Hf2Zr5B4N4 (R3m)
functional: r2SCAN
ρ: 8.33 g/cc
E_coh per atom: 7.07 eV per atom
total DOS at the Fermi energy: 0.233 per eV per atom

BaThP2 (R-3m)
functional: r2SCAN
ρ: 5.96 g/cc
E_coh per atom: 5.28 eV per atom